First-principles data

At the r²SCAN+rVV10 level, wurtzite-type ZnO with beryllium substituted on 25% of the cation sites ((0001) film at -1% biaxial strain, one quasi-random Zn36Be12O48 cell) shows a mass density of 5.496 g/cm³, an effective IR-active phonon frequency for E ⊥ c of 467 cm⁻¹ and an effective polar phonon frequency parallel to c of 427 cm⁻¹.

At the GGA-PBEsol level, randomly placed Ti atoms on Al sites in Al2Ti in Cmmm (6.2 per 100 lattice sites, or 9% of the Al sites) shows a ρ of 3.72 g/cm³ and a ΔV/V_0 vs. the defect-free crystal with equal site count (uncertainty ≥ 0.5 percentage points) of 1.2 %.

According to r²SCAN+rVV10, monoclinic (P21/c) Hf0.5Zr0.5O2 with N on 1.56% of the anion sites and F on 1.56% of the anion sites (stress-free, one quasi-random Hf16Zr16O62NF cell) has a mass density of 7.976 g/cm³ and an effective polar phonon frequency of 350 cm⁻¹.

At the rev-vdW-DF2 level, solid Ga(CH2tBu)2(acac) (CH2tBu has SMILES CC(C)(C)[CH2-]) (molecular crystal, space group P-1, 2 formula units per primitive cell, hypothetical packing copied from the In analogue) shows a ρ of 1.250 g/cm³.

According to r²SCAN+rVV10, the tetragonal (P42/nmc) phase of ZrO2 doped with Sc on 6.25% of cation sites, with 1.56% of the O sites vacant for charge compensation (stress-free, one quasi-random Zr30Sc2O63 cell) has a mass density of 5.961 g/cm³ and an effective polar phonon frequency of 220 cm⁻¹.

According to r²SCAN+rVV10, monoclinic (P21/c) ZrO2 with Al on 6.25% of the cation sites and compensating vacancies on 1.56% of the O sites (clamped to the polar phase's (111) plane at +2% biaxial strain, in its own lowest orientation, one quasi-random Zr30Al2O63 cell) has a mass density of 5.865 g/cm³ and an effective polar phonon frequency of 322 cm⁻¹.

At the rev-vdW-DF2 level, solid Zr(C13H21)(Me)3 (C13H21 has SMILES CC(C)(C)c1cc[c-](C(C)(C)C)c1) (molecular crystal, space group P21/c, 4 formula units per primitive cell, hypothetical packing copied from the Hf analogue) shows a ρ of 1.256 g/cm³ and a unique-axis lattice constant of 9.356 Å.

At the rev-vdW-DF2 level, solid Cu(C5H2F7N2)2 (C5H2F7N2 has SMILES N=C(C(F)=C([NH-])C(F)(F)F)C(F)(F)F) (molecular crystal, space group P-1, 4 formula units per primitive cell) shows a ρ of 2.187 g/cm³.

At the r²SCAN+rVV10 level, GaN (wurtzite), Mg content 16.7% and Ti content 16.7% of cation sites ((0001) film at 0% biaxial strain, one quasi-random Ga32Mg8Ti8N48 cell) shows a mass density of 5.153 g/cm³, an effective IR-active phonon frequency for E ⊥ c of 544 cm⁻¹ and an effective polar phonon frequency parallel to c of 502 cm⁻¹.

According to r²SCAN+rVV10, the P21/c monoclinic phase of Hf0.5Zr0.5O2 with Ge dopants occupying 6.25% of cation sites (clamped to the polar phase's (111) plane at -2% biaxial strain, in its own lowest orientation, one quasi-random Hf15Zr15Ge2O64 cell) (remark: the monoclinic phase is strongly distorted) has a mass density of 7.895 g/cm³ and an effective polar phonon frequency of 320 cm⁻¹.

According to rev-vdW-DF2, solid Ir(C13H19)(cod) (C13H19 has SMILES C=C(C)[CH-]C1=CCC2CC1C2(C)C) (molecular crystal, space group P21, 4 formula units per primitive cell) has a ρ of 1.825 g/cm³ and a unique-axis lattice constant of 24.117 Å.

At the r²SCAN+rVV10 level, Hf0.5Zr0.5O2:Zn (Pca2₁, 3.12% cation-site substitution, 1.56% of O sites vacant for charge balance) ((111) film at 0% biaxial strain, one quasi-random Zr16Hf15ZnO63 cell) shows a mass density of 8.054 g/cm³ and an effective polar phonon frequency of 304 cm⁻¹.

According to r²SCAN+rVV10, polar orthorhombic (Pca21) HfO2 with Ce on 6.25% of the cation sites ((001) film at -1% biaxial strain, one quasi-random Hf30Ce2O64 cell) has a mass density of 10.420 g/cm³ and an effective polar phonon frequency of 312 cm⁻¹.

According to r²SCAN+rVV10, tetragonal (P42/nmc) ZrO2 with uncompensated vacancies on 3.12% of the O sites (clamped to the polar phase's (111) plane at -2% biaxial strain, in its own lowest orientation, Zr32O62 cell) has a mass density of 6.084 g/cm³ and an effective polar phonon frequency of 252 cm⁻¹.

At the GGA-PBEsol level, randomly placed P atoms on Cu sites in Cu in Fm-3m (5.8 per 100 lattice sites) shows a ρ of 9.01 g/cm³ and a ΔV/V_0 vs. the defect-free crystal with equal site count (uncertainty ≥ 0.5 percentage points) of 0.9 %.

According to r²SCAN+rVV10, the tetragonal (P42/nmc) phase of Hf0.5Zr0.5O2 doped with Y on 6.25% of cation sites, with 1.56% of the O sites vacant for charge compensation (clamped to the polar phase's (111) plane at -3% biaxial strain, in its own lowest orientation, one quasi-random Hf15Zr15Y2O63 cell) (remark: the tetragonal cell is distorted, and is tetragonal only on average) has a mass density of 7.887 g/cm³ and an effective polar phonon frequency of 315 cm⁻¹.